Formula	System	Theory	Remark	Reaction energy with each species adsorbed separately [eV]
reaction AlH(hfac)* → Al(hfac)* + H* on Al/Cu-terminated η2-CuAl(001) (axes b < c < a)	hfac: hexafluoroacetylacetonate	rev-vdW-DF2	this method puts whole depositions too far uphill	0.57